Calculated properties

| formula | symmetry | case | theory | remark | unpaired-electron count n$_{unp}$ at a net charge of +2 | unpaired-electron count n$_{unp}$ at a net charge of +1 |
|---|---|---|---|---|---|---|
| rhombohedral K$_4$BeP$_2$ (potassium beryllium phosphide) | R$\bar{3}$m, #166 | Eu substituting for K, Wyckoff site 6c, atomic coordinates 0, 0, 0.21 | r²SCAN+rVV10 with HSE06 band edges | further charges may be stable | 6 | 7 |